Ba2VO3H (Immm) by PBEsol+DMFT -> highest long-lived on-site d-electron moment in the paramagnetic (PM) phase 1.970 μB, max. d-shell μ_inst 2.215 μB